DFT results

r²SCAN+rVV10 predicts that MoAuGeP<sub>3</sub> (R3m) has a mass density of 6.79 g cm⁻³, a decomposition energy (negative if stable) of 145 meV/atom and an atomisation energy per atom of 4.31 eV/atom. r2SCAN predicts that trirutile magnesium bismuthate has a mass density of 7.81 g cm⁻³, a decomposition energy (negative if stable) of 14 meV/atom and an atomisation energy per atom of 3.98 eV/atom. r²SCAN+U gives BaTmCuFeO5 (P4mm) a mass density of 7.35 g cm⁻³ and a decomposition energy (negative if stable) of -5 meV/atom. r²SCAN+rVV10 predicts that GeBN2Cl (P1) has a mass density of 2.87 g cm⁻³, a decomposition energy (negative if stable) of 31 meV/atom and an atomisation energy per atom of 5.16 eV/atom. r²SCAN+rVV10 gives the thorium gallium arsenide Th<sub>2</sub>GaAs (I4<sub>1</sub>/amd) a mass density of 9.15 g cm⁻³, a decomposition energy (negative if stable) of 85 meV/atom, an atomisation energy per atom of 5.72 eV/atom and an electronic DOS g(E<sub>F</sub>) of 0.41 per eV per atom. r2SCAN gives the ytterbium magnesium silicide Yb<sub>3</sub>Mg<sub>2</sub>Si<sub>3</sub> (Cmcm) a mass density of 6.15 g cm⁻³, an atomisation energy per atom of 3.46 eV/atom and an electronic DOS g(E<sub>F</sub>) of 1.057 per eV per atom. r²SCAN+rVV10 gives copper(II) selenide (R-3m) a mass density of 5.93 g cm⁻³, a decomposition energy (negative if stable) of 72 meV/atom, an atomisation energy per atom of 3.53 eV/atom and an electronic DOS g(E<sub>F</sub>) of 0.60 per eV per atom. Experimentally, CuSe (P63/mmc) has a cohesive energy of 603 kJ/mol (heats of formation). Experimentally, CuSe (klockmannite, P63/mmc) has a density of 6.12 g/cm³ (calculated from X-ray cell). r²SCAN+rVV10 predicts that the zinc gallium hafnium sulfide ZnGa<sub>2</sub>HfS<sub>6</sub> (P1) has a mass density of 4.52 g cm⁻³, a decomposition energy (negative if stable) of 29 meV/atom and an atomisation energy per atom of 4.43 eV/atom. r2SCAN gives the niobium manganese telluride Nb<sub>2</sub>Mn<sub>3</sub>Te (C2) a mass density of 8.28 g cm⁻³, a decomposition energy (negative if stable) of 193 meV/atom, an atomisation energy per atom of 4.17 eV/atom and an electronic DOS g(E<sub>F</sub>) of 0.44 per eV per atom. r2SCAN gives the Rh-Pt-Zn compound Rh<sub>2</sub>Pt<sub>3</sub>Zn<sub>3</sub> (Pmmm) a mass density of 14.42 g cm⁻³, a decomposition energy (negative if stable) of 98 meV/atom, an atomisation energy per atom of 4.42 eV/atom and an electronic DOS g(E<sub>F</sub>) of 0.59 per eV per atom. r2SCAN gives Li3GeS2 (P-3m1) a mass density of 2.45 g cm⁻³, a decomposition energy (negative if stable) of 29 meV/atom and an atomisation energy per atom of 3.59 eV/atom. r²SCAN+rVV10 gives rucklidgeite (PbBi<sub>2</sub>Te<sub>4</sub>) (R-3m) a mass density of 7.78 g cm⁻³ and an atomisation energy per atom of 2.94 eV/atom. As measured, it has a density of 7.92 g/cm³ (trigonal).